First-principles data

- alpha-quartz SiO2 (P3221): DFT (PBEsol) ΔE (vs. I41/amd phase) -17.97 meV/atom